With r2SCAN meta-GGA, we obtain for InCuAuHf [No. 216] a ΔH_f of -0.30 eV/atom.